Computed values

rhombohedral Zn4La3CaTe2 in No. 166 by DFT-r2SCAN -> net transport spin polarization along the majority-spin direction 10 %, lowest Drude plasma frequency in any crystal direction 0.99 eV, largest plasma energy ħω_p along any direction 1.87 eV, resistivity × mean free path (ρλ) 60.3 10⁻¹⁶ Ω m², best-axis ρλ product 47.6 10⁻¹⁶ Ω m², ρ × λ (worst-case axis) 129.1 10⁻¹⁶ Ω m²
orthorhombic GaMgBa in No. 62 by DFT-r2SCAN -> net transport spin polarization along the majority-spin direction 3 %, lowest Drude plasma frequency in any crystal direction 2.33 eV, largest plasma energy ħω_p along any direction 2.82 eV, resistivity × mean free path (ρλ) 24.5 10⁻¹⁶ Ω m², best-axis ρλ product 20.9 10⁻¹⁶ Ω m², ρ × λ (worst-case axis) 32.7 10⁻¹⁶ Ω m²